Computed values

Within r2SCAN, ordered Hf₀.₅Zr₁.₅C [Pmn2₁] is found to have a net magnetic moment of 0.00 μB/atom.

Within r2SCAN, Sr₂Al₂O₅ [C2/c] is found to have a net magnetic moment of 0.00 μB/atom.

Be2GeON2 [P63mc] was studied in r2SCAN, where its net magnetic moment equals 0.00 μB/atom.

DyAl₂PBr₆ [P3] was studied in r2SCAN+rVV10 (remark: 4f moments left out), where its net magnetic moment equals 0.00 μB/atom.

Within r2SCAN+rVV10, Mg₃AgSb₃ [P6̄m2] is found to have a net magnetic moment of 0.00 μB/atom.

Within r2SCAN+rVV10, Hf₄S₅ [P6₃/mmc] is found to have a net magnetic moment of 0.00 μB/atom.

Zn3AlSb3 [P3] was studied in r2SCAN+rVV10, where its net magnetic moment equals 0.00 μB/atom.

Within r2SCAN+U, Mn₁₃O₁₆(PO₄)₂ [I4₁22] is found to have a net magnetic moment of 1.36 μB/atom.

Within SCAN, ordered La₂GaSb₀.₅P₀.₅ [Amm2] is found to have a net magnetic moment of 0.00 μB/atom.

FeTe (iron(II) telluride) [P6₃/mmc] was studied in r2SCAN+rVV10, where its net magnetic moment equals 0.00 μB/atom.

WNi [P4/nmm] was studied in r2SCAN, where its net magnetic moment equals 0.00 μB/atom.

Within r2SCAN, BeSc3C2F3 [P63mc] is found to have a net magnetic moment of 0.00 μB/atom.